First-principles data

compound & symmetry & theory & result & expt. \\
\hline
LiIn₂Pb & P4/mmm & DFT (r2SCAN) & density ρ 7.50 g cm⁻³; energy relative to competing phases 69 meV per atom; E_coh 2.43 eV atom⁻¹; DOS(E_F) 0.38 per eV per atom & - \\
Li₂BaSiTe₄ & I4̄2m & DFT (r2SCAN) & density ρ 4.48 g cm⁻³; energy relative to competing phases -25 meV per atom; E_coh 3.42 eV atom⁻¹ & - \\
rubidium auride & P4̄m2 & DFT (r2SCAN) & density ρ 6.42 g cm⁻³; energy relative to competing phases 44 meV per atom; E_coh 2.37 eV atom⁻¹; DOS(E_F) 0.24 per eV per atom & RbAu (CsCl type, Pm-3m): density = 6.78 g/cm³ \\
Pb₃Zn₁₇S₁₇ & P3m1 & DFT (r2SCAN) & density ρ 4.94 g cm⁻³; energy relative to competing phases 16 meV per atom; E_coh 3.15 eV atom⁻¹; DOS(E_F) 0.05 per eV per atom & - \\
InBF4 & P-43m & r²SCAN+rVV10 & density ρ 3.37 g cm⁻³; energy relative to competing phases 57 meV per atom; E_coh 4.76 eV atom⁻¹ & - \\
Li₄Zn₅Si₃ & Pmm2 & r²SCAN+rVV10 & density ρ 4.24 g cm⁻³; E_coh 2.57 eV atom⁻¹; DOS(E_F) 0.207 per eV per atom & - \\
ThCd₃ & Pm3̄m & DFT (r2SCAN) & density ρ 9.21 g cm⁻³; energy relative to competing phases 93 meV per atom; E_coh 2.38 eV atom⁻¹; DOS(E_F) 0.85 per eV per atom & - \\
Zr₂TcAu & P4/mmm & DFT (r2SCAN) & density ρ 10.56 g cm⁻³; DOS(E_F) 0.683 per eV per atom & - \\
YbYInH₂ & I4mm & DFT (r2SCAN) & density ρ 7.14 g cm⁻³; energy relative to competing phases -19 meV per atom; E_coh 3.39 eV atom⁻¹; DOS(E_F) 0.59 per eV per atom & - \\
HfNF & R3̄m & r²SCAN+rVV10 & density ρ 9.19 g cm⁻³; E_coh 6.89 eV atom⁻¹ & - \\
dipotassium disulfide & Immm & r²SCAN+rVV10 & density ρ 1.85 g cm⁻³; energy relative to competing phases 25 meV per atom; E_coh 3.09 eV atom⁻¹ & K2S2 (P-62m): density = 1.973 g/cm³ \\
CaAlGe & P6₃/mmc & DFT (r2SCAN) & density ρ 3.44 g cm⁻³; energy relative to competing phases 17 meV per atom; E_coh 3.73 eV atom⁻¹; DOS(E_F) 0.20 per eV per atom & - \\
PbNbS₂ & P6₃/mmc & rev-vdW-DF2 & density ρ 6.89 g cm⁻³; energy relative to competing phases -23 meV per atom; DOS(E_F) 0.28 per eV per atom & - \\
LiSCN & C2/m & r²SCAN+rVV10 & density ρ 1.80 g cm⁻³; E_coh 4.70 eV atom⁻¹ & - \\
Ac₂CdSe₄ & Fd3̄m & r²SCAN+rVV10 & density ρ 6.07 g cm⁻³; energy relative to competing phases 167 meV per atom; E_coh 4.57 eV atom⁻¹ & - \\
LiCaSi & Immm & DFT (r2SCAN) & density ρ 1.93 g cm⁻³; energy relative to competing phases 160 meV per atom; E_coh 3.08 eV atom⁻¹; DOS(E_F) 0.40 per eV per atom & - \\
NaPtB & P213 & DFT (r2SCAN) & density ρ 7.94 g cm⁻³; E_coh 4.56 eV atom⁻¹; DOS(E_F) 0.199 per eV per atom & - \\
KNaCl₂ & R3̄m & r²SCAN+rVV10 & density ρ 2.15 g cm⁻³; energy relative to competing phases 18 meV per atom; E_coh 3.37 eV atom⁻¹ & Na0.5K0.5Cl (alloy, Fm-3m): density = 2.0368 g/cm³ (directly measured bulk density, includes Schottky defects) \\
sodium aluminum dioxide & Fd3̄m & DFT (r2SCAN) & density ρ 2.17 g cm⁻³ & NaAlO2 (β, Pna21): density = 2.693 g/cm³ \\
boron monosulfide & I4/m & r²SCAN+rVV10 & density ρ 2.64 g cm⁻³; E_coh 5.14 eV atom⁻¹ & - \\
BaPt2 & Fd-3m & DFT-PBE & density ρ 13.49 g cm⁻³; energy relative to competing phases -117 meV per atom; E_coh 5.09 eV atom⁻¹; DOS(E_F) 0.56 per eV per atom & - \\
α-diantimony tritelluride & - & vdW-DF3-opt2 & density ρ 6.39 g cm⁻³; energy relative to competing phases -29 meV per atom; DOS(E_F) 0.00 per eV per atom & density = 6.57 g/cm³ \\
PtBeSi & Pnma & DFT (r2SCAN) & density ρ 9.86 g cm⁻³; energy relative to competing phases 151 meV per atom; E_coh 5.14 eV atom⁻¹; DOS(E_F) 0.22 per eV per atom & - \\
Nb₂CN & R3̄m & DFT (r2SCAN) & density ρ 8.00 g cm⁻³; E_coh 7.20 eV atom⁻¹; DOS(E_F) 0.423 per eV per atom & - \\
ThSiI & P3̄m1 & r²SCAN+rVV10 & density ρ 7.26 g cm⁻³; energy relative to competing phases -59 meV per atom; E_coh 5.29 eV atom⁻¹; DOS(E_F) 0.273 per eV per atom & - \\
SrPbGeSe4 & Ama2 & r²SCAN+rVV10 & density ρ 5.72 g cm⁻³; energy relative to competing phases -6 meV per atom; E_coh 3.87 eV atom⁻¹ & - \\
Ca₆La₆O₃(BO₃)₈ & P6̄2m & DFT (r2SCAN) & density ρ 4.56 g cm⁻³; energy relative to competing phases 46 meV per atom; E_coh 6.70 eV atom⁻¹ & - \\
RhPdBe₂ & P4/mmm & DFT (r2SCAN) & density ρ 8.72 g cm⁻³; E_coh 4.96 eV atom⁻¹; DOS(E_F) 0.237 per eV per atom & - \\
K₂SiP₂ & Ibam & r²SCAN+rVV10 & density ρ 2.10 g cm⁻³; energy relative to competing phases -103 meV per atom; E_coh 3.37 eV atom⁻¹ & - \\
Cs₂Mo₃O₁₀ & C2/c & DFT (r2SCAN) & density ρ 4.05 g cm⁻³; energy relative to competing phases -8 meV per atom; E_coh 5.33 eV atom⁻¹ & - \\
Sr₄Cu₃Zn & P6̄m2 & DFT (r2SCAN) & density ρ 3.94 g cm⁻³; E_coh 2.65 eV atom⁻¹ & - \\
CaFeO₂ & P4̄m2 & r²SCAN+rVV10 & density ρ 4.37 g cm⁻³; energy relative to competing phases 73 meV per atom; E_coh 5.53 eV atom⁻¹ & - \\